Computed values

r²SCAN run on Zr4N5H (130) surface (I4) finished: specific surface energy = 1.36 J/m2
r²SCAN run on Sc2W5B7 (Cmcm), (131) surface finished: specific surface energy = 2.94 J/m2
r²SCAN run on ThSi3N (P-3m1), (10-11) surface finished: specific surface energy = 1.22 J/m2
r²SCAN run on La12IrIn4 (Im-3m), (111) surface finished: specific surface energy = 0.76 J/m2
r²SCAN+rVV10 run on Al3SbTe6 (21-30) surface (P-31c) (remark: may be polar) finished: specific surface energy = 0.32 J/m2
r²SCAN+rVV10 run on Cs2ThCl4F2 (111) surface (C2/m) finished: specific surface energy = 0.19 J/m2
r²SCAN+rVV10 run on Cd14SiTe16 (310) surface (I-42m) (remark: perhaps lowered by a distortion) finished: specific surface energy = 0.47 J/m2
r²SCAN run on InAlO3 (Pna21), (010) surface finished: specific surface energy = 1.41 J/m2
r²SCAN run on Li2CaMgAl2N4 (P-1), (100) surface finished: specific surface energy = 1.37 J/m2
r²SCAN run on bismuth orthosilicate (100) surface (I-43d) finished: specific surface energy = 1.00 J/m2
r²SCAN+rVV10 run on Ag4Ga3AlTe8 (110) surface (P-4) finished: specific surface energy = 0.41 J/m2
r²SCAN run on CoZr7Br6 (0001) surface (R-3) finished: specific surface energy = 0.03 J/m2